KAsP$_{2}$O$_{8}$ (space group R$\bar{3}$, no. 148) | r2SCAN | electron band mass: 1.40 m_e
Sr$_{2}$HfPt$_{4}$Ga$_{3}$ (space group P$\bar{4}$m2, no. 115) | r2SCAN | real dielectric function ε$_{1}$(633 nm): -7.2 | ε$_{2}$ at 633 nm: 13
ordered Ba$_{0.8}$Sr$_{0.2}$ (space group I4/m, no. 87) | r2SCAN | net magnetization: 0.02 μB/atom
TaV2Ir (space group P42/mmc) | r2SCAN | density of states at the Fermi level with spin-orbit coupling: 0.51 per eV per atom | E$_{coh}$ with spin-orbit coupling: 6.28 eV/atom